Calculated properties

HfNSc2 (Immm, No. 71) by LDA => density of states within about 0.2 eV of the Fermi level 0.852 states/eV per atom, mean Fermi velocity 2.739 10⁵ m/s
Ag4Sr (I4/mmm, No. 139) by r2SCAN => formation energy -0.12 eV per atom
Cd2PbSe3 (Imm2, No. 44), on the lattice of PbCd2S3 by LDA => calculated band gap 1.19 eV
CaS4Se2Zn5 (P3m1, No. 156) by PBEsol (remark: without LO-TO splitting) => highest zone-center phonon 336 cm⁻¹
Ti4Zn (I4/mmm, No. 139) by r2SCAN => formation energy -0.08 eV per atom
BaHfBi2 (R-3m) by PBEsol => formation energy -0.53 eV per atom
Au5Tl (Cmmm, No. 65) by BLYP => formation energy 0.10 eV per atom
Ni5V (P4/mmm, No. 123) by HSE06 (remark: doubtful) => formation energy -0.06 eV per atom
FeInRh2 (P4/mmm, No. 123), -1.5% uniaxial strain along [100] by r2SCAN => lattice constant c 6.258 Å, density 10.47 g/cm³, mean distance to the nearest neighbour 2.649 Å, shortest distance from In to its first shell of neighbours 2.770 Å, longest distance from In to its first shell of neighbours 3.136 Å, mean transverse strain 0.686 %
AgCuLaSr (F-43m, No. 216) by HSE06 => calculated band gap 0.00 eV
CNVZr (P4/nmm, No. 129) by PBEsol => volume 10.6 Å³ per atom
As2LaRu (R-3m, No. 166) by LDA => calculated band gap 0.00 eV
Ba3Sb2 (P-3m1, No. 164) by rev-vdW-DF2 (remark: without LO-TO splitting) => highest zone-center phonon 110 cm⁻¹
AuS3SrY (Cmcm, No. 63) by r2SCAN => hole mass (harmonic mean over directions) 0.627 m_e
Hf2NSi (P6_3/mmc, No. 194) by LDA => volume 14.2 Å³ per atom
MgSe2 (R-3m, No. 166) by r2SCAN => calculated smallest direct gap 0.388 eV